formula  space group  theory  ratio of the heavier carrier's mean mass to the lighter one's
monoclinic Na₅AgSb₂S₆  Pm  derived from a calculation of effective masses (r2SCAN on HSE06's structure, without spin-orbit coupling)  1.90
monoclinic Na₃Li₂ReO₆  C2/m  r2SCAN  1.96